Simulation summary

orthorhombic TiNbNi (Ima2, orthorhombic) / r2SCAN / D(E) averaged from about 0.2 eV below to about 0.2 eV above E_F: 1.023 states/eV per atom
trigonal CsRhSe₂ (P3̄m1, trigonal) / vdW-DF2 / wavenumber of the lowest-lying optical phonon at the Brillouin zone centre (negative if imaginary): 50.81 cm⁻¹
monoclinic Zr₆AlGa₂N₃ (C2/m, monoclinic) / HSE06 / transverse elastic wave velocity in the polycrystal: 3.731 km s⁻¹ / Debye temperature (elastic): 488.9 K
Mg2Ga (P-62m), (10-10) surface, 9.4 Å film / PBEsol+D3(BJ) / D(E) averaged from about 0.2 eV below to about 0.2 eV above E_F: 0.318 states/eV per atom
Heusler FeCo₂Ge / MN15-L / D(E) averaged from about 0.4 eV below to about 0.4 eV above E_F: 0.218 states/eV per atom / electron spin polarization in an energy window around E_F: 27.39 % / maximum atom-resolved spin moment: 3.166 μB
α-CTa2 (P-3m1), neutral C vacancy, 27-atom cell / r2SCAN / mean outward displacement of first-shell atoms from the defect site: 0.039 angstrom / maximum displacement of a host atom from its unrelaxed position: 0.039 angstrom
monoclinic ZrSnS₃Se (Cm, monoclinic), freestanding sheet, 1L / LDA (remark: doubtful: the gap is so narrow that the bands may be crossed or inverted) / theoretical min. direct gap: 0.699 eV
rhombohedral Au₂AgZn (R3̄m, rhombohedral), (112̄0) face, film thickness 13.1 Å / vdW-DF-cx / electron work function: 4.43 eV
tetragonal SrIr₂SnSb (P4/nmm, tetragonal), (100) face, film thickness 6.6 Å / PBEsol / electron work function: 3.83 eV
hexagonal TiMoB₄ (P6/mmm, hexagonal) / r2SCAN / unit-cell parameter a: 3.042 angstrom / c-axis lattice parameter: 6.423 angstrom
Ni3InN (Pm-3m), Zn substituting for In, 1 in 8 / r2SCAN / substitution energy E_sub: -0.14 eV
Y4PtIn3 (P4/mmm), (110) surface, 5.0 Å film / r2SCAN / average nearest-neighbor distance: 3.057 angstrom / film thickness t from the outermost nuclear positions: 2.723 angstrom / minimum nearest-neighbour distance: 2.764 angstrom
orthorhombic trititanium aluminide (Pmmn, orthorhombic), (001) face, film thickness 10.1 Å / PBEsol / electron work function: 3.48 eV
hexagonal Ca₂Cu₃Ga (P6₃/mmc, hexagonal), (101̄0) face, film thickness 9.2 Å / HISS / theoretical band gap: 0.00 eV
RuAsTe (P21/c), (001) surface, 8.8 Å film / LDA / theoretical band gap: 0.00 eV
orthorhombic In₇GaAs₈ (Cmm2, orthorhombic), Ga_As⁰ (site 1 of 4), 32-atom supercell / LDA / theoretical ε(lowest unoccupied) − ε(highest occupied): 0.000 eV
titanium aluminum carbide 312 MAX phase, S_C, on 1 of 16 sublattice sites / vdW-DF3-opt1 / D(E) averaged from about 0.4 eV below to about 0.4 eV above E_F: 0.356 states/eV per atom
Ge4SeTe3 (Cm), neutral Te vacancy (site 1 of 3), 32-atom cell / GW (G0W0@r2SCAN) / theoretical largest E_g near the Fermi energy: 0.363 eV / theoretical ε(lowest unoccupied) − ε(highest occupied): 0.363 eV
hexagonal tellurium trioxide (P6₃22, hexagonal), Ta_Te, on 1 of 12 sublattice sites / r2SCAN / unit-cell parameter a: 4.789 angstrom / c-axis lattice parameter: 4.471 angstrom / mean dopant-site bond length (CN = 6): 1.966 angstrom / change in cell volume per atom: 1.330 %
monoclinic Co₂Pd₂Ni₅ (C2/m, monoclinic) / PBEsol / Poisson's ratio (Voigt–Reuss–Hill average): 0.307 / isotropic aggregate V_P: 5.904 km s⁻¹ / transverse elastic wave velocity in the polycrystal: 3.116 km s⁻¹ / Debye temperature (elastic): 460.3 K
monoclinic Ti₄TaNb₃C₈ (C2/m, monoclinic), Nb_Ti⁰ (site 2 of 2), 48-atom simulation cell, with respect to the elemental phases / r2SCAN / E_f: 0.79 eV
rutile magnesium fluoride (P4₂/mnm, tetragonal), (100) face, film thickness 13.9 Å / HSE12 / theoretical band gap: 9.36 eV; vs experiment: bulk MgF2 (P42/mnm): optical gap = 11.8 eV (single crystal, approximate one-photon absorption edge)
KZrTe2 (R3m), (11-20) surface, 6.1 Å film / HISS+SOC / theoretical band gap: 0.00 eV
CuSiAsS (R3m), (11-20) surface, 5.6 Å film / PBEsol / surface formation energy: 0.65 J m-2